| crystal | symmetry | method | net magnetic moment [μB/atom] |
|---|---|---|---|
| NbCoRuPt | Pmmm, No. 47 | r²SCAN | 0.0 |